β-Si3N4(0001) with 6.0 NH2 and 6.0 NH per nm², reaction N-H* + AlMe2(OiPr) → N-AlMe2* + iPrOH (first ligand exchange), 1.50 nm² cell
functional: transition-state theory on rev-vdW-DF2//r²SCAN+rVV10
remark: r2SCAN+rVV10 missed its lab check on barriers; the products lie above the transition state
base-10 log of the elementary-step rate constant, in s⁻¹, from the adsorbed initial state at 100 °C: 0.2
base-10 log of the elementary-step rate constant, in s⁻¹, from the adsorbed initial state at 200 °C: 2.9
base-10 log of the elementary-step rate constant, in s⁻¹, from the adsorbed initial state at 300 °C: 4.6
base-10 log of the elementary-step rate constant, in s⁻¹, from the adsorbed initial state at 400 °C: 5.8

clean wz-ZnO(10-10) surface, surface Zn atom (bonded to 3 O, and to Cl of the adsorbate; level with the adsorbate-free surface's top heavy atom; one of 3 alike) beside the adsorbed product of the step MoO2Cl* → MoO2* + Cl* (earlier: MoO2Cl2 dissociates at its bond to Cl), θ = 0.75 nm⁻²
functional: r²SCAN on r²SCAN+rVV10 geometries
remark: the product may have lower forms
atoms-in-molecules (AIM) charge on Zn in the ground state: 1.27 e
Bader charge on core-ionised Zn, counting the hole's positive charge: 1.83 e
difference between the highest and lowest initial-state Zn 2p3/2 shifts of like atoms: 0.27 eV

transition state in the aqueous cleavage of the Ge-O bond of Ge(GeH3)3-OH (a cluster model of germanium) by HCl, 3 further explicit waters, etchant at 1 mol/L, its parts already together, direct path with no adduct; at this point: Ge-Cl forms, Ge-O breaks and 2 H transfers
functional: B3LYP-D4/C-PCM
d(Ge–O) for the bond to the leaving group: 1.923 angstrom
imaginary frequency magnitude: 531 cm-1
bond-forming Ge–Cl distance: 3.077 angstrom
∠(incoming group···central atom–leaving group): 170 deg

low-density amorphous InGaZnO$_4$ (4.75 g/cm³), H atom (neighbours Zn at 1.68 Å (which has 3 O), In at 1.90 Å (5 O); nearest O at 2.69 and 2.79 Å) at interstitial H (charge -1; as H on metal; nearest metals Zn at 1.7 Å, In at 1.9 Å, In at 3.4 Å, Zn at 3.5 Å and Ga at 3.5 Å)
functional: DFT-r2SCAN
remark: such values missed their lab check, which had only other elements; a learned potential made the glass; usually not the lowest form at this charge; includes a lasting rearrangement of the glass
C_Q (e²qQ/h) of ²H: 0.055 MHz
quadrupole asymmetry parameter η: 0.48

elementary step Mo(PF$_2$)$_2$(PF$_3$)$_3$* + * → Mo(PF$_2$)$_2$(PF$_3$)$_2$* + PF$_3$* on Mo(110)
functional: harmonic transition-state theory on rev-vdW-DF2
remark: this method missed its lab check on barriers; the barrier may be too low, as DFT didn't follow the whole path
base-10 logarithm of the per-site reverse rate constant in s⁻¹ at 300 °C and unit coverages: 4.1

otherwise bare Si(001)-(2×1), reaction SiH2Cl* → SiH2* + Cl* (decomposition of an adsorbed fragment; the group's Cl moves to a surface Si atom that is three or more bonds from its site, and its Si atom bonds to a surface Si atom that is two bonds from its site) at the two atoms of one dimer (Ge-SiH2Cl and Ge-Cl), lateral cell area of 2.36 nm²
functional: r²SCAN+rVV10
remark: a state with two lone dangling bonds may have a lower, spin-polarized form
zero-point energy correction to the reaction energy: 0.00 eV

two-atom system of uncharged In and Tl in free space, state: lowest found, energy reference: free atoms
functional: scalar-relativistic ωB97M-V
remark: not checked against measurements; lacks spin-orbit coupling, which matters here
interaction energy ΔE$_{int}$ at 1.2 Å: 145.3 eV
interaction energy ΔE$_{int}$ at 1.3 Å: 94.58 eV
interaction energy ΔE$_{int}$ at 1.4 Å: 61.48 eV
interaction energy ΔE$_{int}$ at 1.5 Å: 40.08 eV
interaction energy ΔE$_{int}$ at 1.6 Å: 26.13 eV
interaction energy ΔE$_{int}$ at 1.8 Å: 10.90 eV

subsurface interstitial N under the Al/Ni-terminated NiAl(110) surface, 1.4 N atoms/nm², most stable site up to 2.15 Å deep
functional: rev-vdW-DF2
largest host-lattice atomic displacement u$_{max}$: 0.59 angstrom
energy penalty for host lattice deformation: 0.92 eV

hydrogenated amorphous silicon carbonitride (a-SiCN:H, 39 at.% H, Si$_{36}$N$_{22}$C$_{28}$H$_{54}$ cell), reaction Si-CH3 + CH3OH → Si-OCH3 + CH4 of one molecule with one Si-CH3 bond, one typical bond, r = 1.86 Å, θ(Si–C–X) = 109°/112°/113°, nearest neighbors of attacked Si: 3 N and 1 C, of leaving C: 3 H and 1 Si
functional: r²SCAN+rVV10
remark: the glass is a bond-switching model
ΔZPE of the pre-reaction complex (vs. free molecule + bare glass): 0.03 eV
zero-point energy correction to the transition-state energy relative to the free gas and the empty glass: -0.07 eV
ΔZPE of reaction (free gas + empty glass → reacted glass + gas-phase by-product): -0.03 eV

a single Mo adatom on Ru(0001) with Pd in a quarter of its top layer
functional: r²SCAN+rVV10
remark: the added element's arrangement is assumed
shortest adatom–Ru bond length at the global-minimum site: 2.33 angstrom
vertical adatom height in the most favourable adsorption site, referenced to the clean surface's outermost atom: 1.49 angstrom
net Bader charge at the lowest-energy adsorption site: 0.53 e
magnitude of the adatom's Hirshfeld magnetic moment (spin only) at the lowest-energy site: 0.00 μB

two-atom system of uncharged Xe and Re in free space, state: lowest found, energy reference: free atoms
functional: scalar-relativistic ωB97M-V
remark: not checked against measurements; lacks spin-orbit coupling, which matters here
interaction energy ΔE$_{int}$ at 2 Å: 6.961 eV
interaction energy ΔE$_{int}$ at 2.2 Å: 3.658 eV
interaction energy ΔE$_{int}$ at 2.4 Å: 2.000 eV
interaction energy ΔE$_{int}$ at 2.6 Å: 1.179 eV
interaction energy ΔE$_{int}$ at 2.8 Å: 0.715 eV
interaction energy ΔE$_{int}$ at 3 Å: 0.424 eV

a-SiO$_2$ with a surface OH coverage of 4.1 per nm², reaction O-H* + MoO2Cl2 → O-MoO2Cl* + HCl at a full inhibitor layer of pinacolborane (bound by HBpin + H* → BC6H12O2* + H2; 2.8 per nm²), less one molecule per cell,, supercell area 1.45 nm², p$_{gas}$ = 10 Pa
functional: transition-state theory on r²SCAN+rVV10
remark: not checked against measurements; one patch of a glass that a learned potential made; the slab has a lower form; with estimated vibrations
Arrhenius activation energy at 400 °C, relative to the adsorbed state: 0.53 eV
lg(A/s⁻¹) for the forward reaction of the adsorbed reactant, T = 400 °C: 11.7
log10 of the forward rate constant from the adsorbed state (s⁻¹) at 400 °C: 7.8
log10 of the backward rate constant (s⁻¹) at 400 °C: 11.1
Arrhenius desorption energy E$_{des}$ of the gaseous product, T = 400 °C: 0.37 eV
base-10 logarithm of the Arrhenius A factor for release of the gaseous product from the surface, in s⁻¹, at 400 °C: 15.7